Computed values

| crystal | symmetry | case | theory | shortest distance from H to the nearest H [Å] | shortest distance from H to the nearest Rh [Å] | shortest distance from Rh to the nearest Rh [Å] |
|---|---|---|---|---|---|---|
| elemental rhodium | Fm-3m, #225 | randomly distributed H interstitials, 12.0 per 100 lattice sites | DFT (PBEsol) | 2.65 | 1.88 | 2.61 |